Calculated properties

formula, symmetry, method, DOS near E_F (about ±0.2 eV) [states/eV per atom], spin polarization near E_F [%], elastic modulus C11 [GPa], elastic modulus C12 [GPa], elastic modulus C13 [GPa], elastic modulus C33 [GPa]
Ni2VSi2, I4/mmm, PBEsol, 0.567, -11.66, 198.3, 199.2, 152.3, 332.2